SrLaAsS (space group R3m, No. 160) was studied in r²SCAN+rVV10, where its occupied As 4p band center relative to the valence band maximum equals -0.81 eV, its per-atom electron population of the occupied S(3p) states equals 5.1 and its occupied S 3p band center relative to the valence band maximum equals -2.71 eV.